[r2SCAN+rVV10] triclinic C₂₄H₂₀N₄O₄ in P1̄, No. 2: elastic stiffness C44 = 15.2 GPa, elastic stiffness C55 = 10.4 GPa, elastic stiffness C66 = 6.3 GPa, elastic stiffness C14 = -0.2 GPa, elastic stiffness C15 = -1.8 GPa, elastic stiffness C16 = 2.4 GPa
[r2SCAN+U] FeSiO3 in Pbca: elastic stiffness C44 = 49.4 GPa, elastic stiffness C55 = 64.3 GPa, elastic stiffness C66 = 62.3 GPa